First-principles data

Sr2HfPbO6 in #123; PBE; lattice parameter a: 4.213 Å; lattice parameter c: 8.402 Å; calculated density: 7.316 g/cc; average nearest-neighbor distance: 2.261 Å
Li2AgCrF6 in #14; PBE+U; V/N: 12 A^3/atom
Sr2MgWO6 in I4/m; MACE-MPA-0 (machine-learned potential); total-energy difference E − E_P4/mbm: -154.8 meV atom⁻¹
YGaO3 in #155, R32 configuration, 57% heteroatomic pairs; PBEsol; energy per atom referenced to the R32-ordered phase with 71% unlike pairs: -1.484 meV atom⁻¹
Li6Ti2VF18 in #147; r2SCAN; net spin moment: 0.0 μB per atom
GeSc2Te4, 2D sheet, ε = +2.4% along the shortest lattice translation, zero transverse strain; HSE06; ionization potential (IP): 5.6 eV
Ge2Sc2Te5 in Cm; vdW-DF; reciprocal of the direction-averaged inverse hole effective mass: 0.337 mₑ
B3InN2As2 in #156; PBEsol; electronic density of states near the Fermi level (within about 0.2 eV): 0.065 states/eV per atom
AgBiPCl in #31; PBEsol; θD from the mean sound velocity: 191.6 K
ordered Mg2Sn0.5Si0.5O4 in #216; PBE+D3(BJ); computed energy gap: 3.2 eV
ZrTiGe2 in P-6m2; PET-OMAD-S (machine-learned potential); V/N: 18 A^3/atom
ordered In0.75Ga0.25Se in #156, -2% (0001) biaxial strain; PET-OMAD-S+D3(BJ) (machine-learned potential); E_strained − E_unstrained: 6.195 meV atom⁻¹; mean in-plane normal stress in the tension-positive convention: -1.942 GPa